Sn<sub>2</sub>BiSb<sub>3</sub>Te<sub>8</sub> (space group Cm, #8), neutral native Te interstitial, supercell size: 42 atoms
functional: DD-RSH-CAM
calculated maximum bandgap in the neighbourhood of the Fermi energy: 0.351 eV
calculated HOMO-LUMO gap: 0.351 eV

Hf<sub>4</sub>RuZn<sub>3</sub> (space group P4/mmm, #123), (110) face, t<sub>film</sub> = 6.9 Å
functional: DFT (PBEsol)
surface formation energy: 2.0 J m-2

BeCN<sub>2</sub> (space group I-4m2, #119), (100) face, t<sub>film</sub> = 14.8 Å
functional: HSE06 hybrid DFT
surface formation energy: 0.4 J m-2

Mn2FeGa (space group F-43m), (110) surface, 4.0 Å film
functional: DFT-LDA
work function Φ: 4.5 eV

ordered Hf<sub>0.25</sub>Zr<sub>0.75</sub>Se<sub>2</sub> (space group R-3m, #166), neutral Li at an interstitial site, supercell size: 24 atoms
functional: r²SCAN+D3(BJ)
largest displacement magnitude among host-lattice atoms: 0.047 Å

Mo<sub>3</sub>Ni<sub>2</sub>N (space group P4<sub>1</sub>32, #213), neutral Mo vacancy defect, supercell size: 24 atoms
functional: DFT (PBEsol)
near-Fermi-level density of states (DOS, window half-width ≈ 0.4 eV): 0.785 states/eV per atom

Sc<sub>8</sub>C<sub>3</sub>NS<sub>3</sub> (space group R-3m, #166), Hf replacing Sc (6-fold site), 1 out of 16
functional: HSE06 hybrid DFT
near-Fermi-level density of states (DOS, window half-width ≈ 0.4 eV): 0.227 states/eV per atom

Ag<sub>3</sub>Cu<sub>2</sub>InSn<sub>2</sub> (space group Pm, #6)
functional: SG4
near-Fermi-level density of states (DOS, window half-width ≈ 0.4 eV): 0.326 states/eV per atom

La3Cu2Al3 (space group P21/m), Zn substituting for Cu, 1 in 8
functional: r2SCAN meta-GGA
energy of substitution: -0.3 eV

ordered In<sub>0.8</sub>Ga<sub>0.2</sub>P<sub>0.4</sub>As<sub>0.6</sub> (space group P1, #1), Ge replacing P (next to 1 Ga and 3 In), 1 out of 6
functional: r2SCAN meta-GGA
a-axis lattice constant: 4.180 Å
b: 5.957 Å
lattice parameter c: 11.17 Å
doped-site bond distance d<sub>avg</sub>, averaged over the 4 nearest neighbours: 2.549 Å
relative change in volume per atom: 0.760 %

L12 PdCu<sub>3</sub> (space group Pm-3m, #221)
functional: r²SCAN+SOC
near-Fermi-level density of states (DOS, window half-width ≈ 0.4 eV): 0.364 states/eV per atom

ordered Sc<sub>0.25</sub>In<sub>0.5</sub>Al<sub>0.25</sub>N (space group R3m, #160), (11-20) face, t<sub>film</sub> = 4.7 Å
functional: r²SCAN+D3(BJ)-ATM
surface formation energy: 2.5 J m-2

PbGe2Se3 (space group Cmcm)
functional: HSE12s
calculated band-gap energy: 0.0 eV

KNa<sub>2</sub>P (space group Pmmn, #59), neutral He at an interstitial site, supercell size: 32 atoms
functional: PBEsol0
calculated maximum bandgap in the neighbourhood of the Fermi energy: 1.525 eV
calculated HOMO-LUMO gap: 1.525 eV

ThNI (space group P4/nmm, #129), 2D sheet, 3L
functional: r²SCAN+D3(BJ)
mean nearest-neighbour distance: 2.737 Å
separation of the outermost nuclei along the surface normal: 24.88 Å
average layer-to-layer distance: 9.309 Å

SrAgZn<sub>2</sub>In (space group Imm2, #44), (100) face, t<sub>film</sub> = 8.7 Å
functional: r2SCAN meta-GGA
near-Fermi-level density of states (DOS, window half-width ≈ 0.2 eV): 0.536 states/eV per atom

LaPd3In2 (space group P63/mmc), Cd substituting for In, 25% Cd
functional: DFT (PBEsol)
near-Fermi-level density of states (DOS, window half-width ≈ 0.4 eV): 0.525 states/eV per atom

AgCd<sub>2</sub>GaTe<sub>4</sub> (space group I-42m, #121), Pb replacing Ga, 1 out of 4
functional: AM05
calculated HOMO-LUMO gap: 0.000 eV

Pd6Ge2S (space group P-62m), (10-10) surface, 17.9 Å film
functional: HSE12s
work function Φ: 4.6 eV

SiO2 (space group P6322)
functional: GW (G0W0 from r²SCAN)
calculated maximum bandgap in the neighbourhood of the Fermi energy: 8.669 eV
calculated HOMO-LUMO gap: 8.669 eV
expt.: SiO2 (phase not stated): band gap = 9.0 eV (300 K)

SrAgBi (space group F-43m, #216), (110) face, t<sub>film</sub> = 12.5 Å
functional: r²SCAN+D3(BJ)
electron affinity χ: 3.3 eV

CaPdSeO<sub>6</sub> (space group P312, #149), neutral O vacancy defect, supercell size: 27 atoms, reference: pure elements
functional: r2SCAN meta-GGA
E<sub>f</sub>: 2.4 eV

TaSiC<sub>2</sub> (space group Cm, #8), (010) face, t<sub>film</sub> = 8.1 Å
functional: HSE06 hybrid DFT
work function Φ: 3.9 eV

CaMg3Cu3 (space group P63/m)
functional: DFT (PBEsol)
volume: 19 Å³/atom